First-principles data

* Li3Sb (space group Fm-3m): DFT (PBEsol) bulk modulus B_0 34 GPa
* Li (space group Fm-3m): DFT (PBEsol) bulk modulus B_0 14 GPa; vs experiment: Li (bcc, Im-3m): bulk modulus 11.8 GPa
* Rb4BrCl3 (space group Pm-3m): PET-OMAD-S (machine-learned potential) bulk modulus B_0 15 GPa
* rock-salt BaO: DFT (LDA) bulk modulus B_0 86 GPa; vs experiment: bulk modulus 74.06 GPa (298 K, isothermal)